formula & space group & case & theory & remark & binding energy (positive if they attract) (Fermi level at the host's own trapped hole's level) [eV] \\
\hline
HfO$_2$ & Pca2$_1$, #29 & $\mathrm{Sc_{Hf}}$–$\mathrm{Sc_{Hf}}$ pair & DFT-HSE06 & the host may rearrange around Sc_Hf–Sc_Hf(+1); the host may rearrange around Sc_Hf(+1) & 0.86 \\